Simulation summary

1. Zn2Cd3Se2Te3 (space group No. 160): HSE theoretical smallest direct gap 1.219 eV
2. strontium orthogermanate (space group No. 139): HSE onset of strong absorption (10 per μm) 5.552 eV, reflectance at 589 nm 9.533 %, refractive index at 589 nm 1.893, extinction coefficient at 589 nm 0.000, refractive index at 193 nm 2.195, extinction coefficient at 193 nm 0.225